Within DD-RSH-CAM with spin-orbit coupling, Y2Te3 [R-3m] is found to have a computed band gap of 1.44 eV.
cesium copper niobium telluride (Cs$_{2}$CuNbTe$_{4}$) [Fddd, no. 70] was studied in r2SCAN+rVV10, where its computed band gap equals 1.35 eV.
Within DD-r2SCANH with spin-orbit coupling, OsIrSiP7 [P21] is found to have a computed band gap of 1.85 eV.
intermetallic OsInGaAl [Pmn2$_{1}$, no. 31] was studied in r2SCAN+rVV10, where its computed band gap equals 0.74 eV.
Within HSE06, ZnNiP2S6 [P2/m] is found to have a computed band gap of 2.86 eV.
Within HSE06, NaLiTiCl₆ [R3̄, rhombohedral] is found to have a computed band gap of 3.72 eV.
β-K2SO4-type thallous selenate was studied in HSE06, where its computed band gap equals 4.58 eV.
Within HSE06, gadolinium iridium tantalum oxide (Gd$_{8}$IrTa$_{7}$O$_{32}$) [C2, no. 5] is found to have a computed band gap of 1.86 eV.
La6IrO12 [R-3] was studied in HSE06, where its computed band gap equals 2.27 eV.
Within r2SCANh, magnesium zinc arsenide (Mg$_{2}$ZnAs$_{2}$) [P4$_{2}$mc, no. 105] is found to have a computed band gap of 1.49 eV.
Within HSE06, Fr2ZnO2 [I4/mmm] is found to have a computed band gap of 2.93 eV.
Ca7Mg16BeF48 [Pm] was studied in r2SCAN0, where its computed band gap equals 9.79 eV.
Within HSE06, Y$_{8}$O$_{10}$(O$_{2}$)F$_{2}$ [P$\bar{1}$, no. 2] is found to have a computed band gap of 5.15 eV.
Sr3YAlNb4SiO14 [P21] was studied in HSE06, where its computed band gap equals 2.35 eV.
Within HSE06 with spin-orbit coupling, Hf$_{2}$N$_{2}$S [P$\bar{3}$m1, no. 164] is found to have a computed band gap of 1.77 eV.
lithium platinum sulfide (Li$_{2}$PtS$_{2}$) [Cmc2$_{1}$, no. 36] was studied in HSE06, where its computed band gap equals 2.00 eV.